Computed values

Sc3Pt (Pnma, no. 62)
functional: r²SCAN
colour CIELAB (L*): 77
colour CIELAB (a*): 0.00
colour CIELAB (b*): 9
colour CIELAB (C*): 9

TiRh3Al2 (P4/mmm, no. 123)
functional: r²SCAN
colour CIELAB (L*): 70
colour CIELAB (a*): 4
colour CIELAB (b*): -2
colour CIELAB (C*): 5

Sr3Al4 (Immm, no. 71)
functional: r²SCAN
colour CIELAB (L*): 73
colour CIELAB (a*): 5
colour CIELAB (b*): 1
colour CIELAB (C*): 5

Y2MgRuC (P4/mmm, no. 123)
functional: r²SCAN
colour CIELAB (L*): 77
colour CIELAB (a*): 3
colour CIELAB (b*): 1
colour CIELAB (C*): 3

La2Pd2In3 (C2/m, no. 12)
functional: r²SCAN
colour CIELAB (L*): 80
colour CIELAB (a*): 1
colour CIELAB (b*): 6
colour CIELAB (C*): 6

Ba2Pd4GeSb3 (P-4m2, no. 115)
functional: r²SCAN
colour CIELAB (L*): 76
colour CIELAB (a*): 3
colour CIELAB (b*): 34
colour CIELAB (C*): 34

SrPtCuAl5 (Imm2, no. 44)
functional: r²SCAN
colour CIELAB (L*): 80
colour CIELAB (a*): -1
colour CIELAB (b*): -3
colour CIELAB (C*): 3

Pt15ZnSn4 (P4/mmm, no. 123)
functional: r²SCAN
colour CIELAB (L*): 84
colour CIELAB (a*): -3
colour CIELAB (b*): 2
colour CIELAB (C*): 4

Nd2Te5 (Cmcm)
functional: r²SCAN+rVV10
colour CIELAB (L*): 63
colour CIELAB (a*): 22
colour CIELAB (b*): -2
colour CIELAB (C*): 22

YRuZn2 (Pnma)
functional: r²SCAN
colour CIELAB (L*): 78
colour CIELAB (a*): 2
colour CIELAB (b*): 2
colour CIELAB (C*): 3

CaIn5 (Cmmm, no. 65)
functional: r²SCAN
colour CIELAB (L*): 92
colour CIELAB (a*): 0.00
colour CIELAB (b*): 0.00
colour CIELAB (C*): 0.00

La2Te (Cmcm, no. 63)
functional: r²SCAN+rVV10
colour CIELAB (L*): 78
colour CIELAB (a*): -2
colour CIELAB (b*): 28
colour CIELAB (C*): 28